r2SCAN gives neutral V_O in Ba7 Bi1 O2 Sb2 (I4/mmm) (24-atom cell, from the pure elements) a formation energy E_f of 6.70 eV.